Calculations on gaseous MoCl3(OiPr) (name: trichloro(isopropoxo)molybdenum) with ωB97X-D3(BJ) yield a highest Hirshfeld spin population among the chlorine atoms of 0.13 and a Hirshfeld spin on the isopropoxo ligand of 0.09.
Calculations on gaseous MoCl3(NEt2)⁻ (quartet, anion of: trichloro(diethylamido)molybdenum) with ωB97X-D3(BJ) yield a highest Hirshfeld spin population among the chlorine atoms of 0.13 and an integrated Hirshfeld spin density on the diethylamido ligand of 0.10.
Calculations on gaseous SiCl3(OAc)⁺ (doublet, cation of: (acetato)trichlorosilane) with ωB97X-D3(BJ) yield a highest Hirshfeld spin population among the chlorine atoms of 0.25 and a Hirshfeld spin population on the acetato ligand of 0.74.
With ωB97X-D3(BJ), we obtain for gaseous MoCl5(AsH3)⁻ (triplet, anion of: (arsine)pentachloromolybdenum) a highest Hirshfeld spin population among the chlorine atoms of 0.12 and a Hirshfeld spin population on the arsine ligand of 0.01.
With ωB97X-D3(BJ), we obtain for gaseous NbCl4(SMe)⁺ (doublet, cation of: tetrachloro(methanethiolato)niobium) a highest Hirshfeld spin population among the chlorine atoms of 0.02 and a Hirshfeld spin population on the methanethiolato ligand of 0.94.
With ωB97X-D3(BJ), we obtain for gaseous MoCl3I⁻ (quartet, anion of: trichloroiodomolybdenum) a highest Hirshfeld spin population among the chlorine atoms of 0.14 and a net Hirshfeld spin population at the I site of 0.15.
Calculations on gaseous SnCl3(OMe)⁺ (doublet, cation of: trichloro(methoxo)tin) with ωB97X-D3(BJ) yield a highest Hirshfeld spin population among the chlorine atoms of 0.01 and a Hirshfeld spin density on the methoxy group of 0.98.
With ωB97X-D3(BJ), we obtain for gaseous MoCl5(NCO)⁻ (doublet, anion of: pentachloro(isocyanato)molybdenum) a highest Hirshfeld spin population among the chlorine atoms of 0.06 and a Hirshfeld spin population on the isocyanato ligand of -0.01.
Calculations on gaseous SiCl3(OPh)⁻ (doublet, anion of: trichloro(phenoxy)silane) with ωB97X-D3(BJ) yield a highest Hirshfeld spin population among the chlorine atoms of 0.19 and a Hirshfeld spin population on the phenoxo ligand of 0.03.
With ωB97X-D3(BJ), we obtain for gaseous HfCl4(SMe2)⁺ (doublet, cation of: tetrachloro(dimethyl sulfide)hafnium) a highest Hirshfeld spin population among the chlorine atoms of 0.12 and a Hirshfeld spin population on the dimethyl sulfide ligand of 0.87.
Calculations on gaseous ZrCl3(NHtBu)⁺ (doublet, cation of: (tert-butylamido)trichlorozirconium) with ωB97X-D3(BJ) yield a highest Hirshfeld spin population among the chlorine atoms of 0.01 and a Hirshfeld spin population on the tert-butylamido ligand of 0.93.
With ωB97X-D3(BJ), we obtain for gaseous SiCl3(dmp)⁺ (doublet, cation of: trichloro(3-dimethylaminopropyl)silane) a highest Hirshfeld spin population among the chlorine atoms of 0.01 and a Hirshfeld spin population on the 3-dimethylaminopropyl ligand of 0.99.
With ωB97X-D3(BJ), we obtain for gaseous SiCl2(OMe) (name: dichloro(methoxo)silicon) a highest Hirshfeld spin population among the chlorine atoms of 0.12 and a Hirshfeld spin density on the methoxy group of 0.10.
With ωB97X-D3(BJ), we obtain for gaseous IrCl3(OH) (name: trichloro(hydroxo)iridium) a highest Hirshfeld spin population among the chlorine atoms of 0.31 and a Hirshfeld Nα − Nβ for the hydroxo ligand of 0.32.
With ωB97X-D3(BJ), we obtain for gaseous SiCl3(O2CH)⁻ (doublet, anion of: trichloro(formato)silane) a highest Hirshfeld spin population among the chlorine atoms of 0.20 and a Hirshfeld spin population on the formato ligand of 0.03.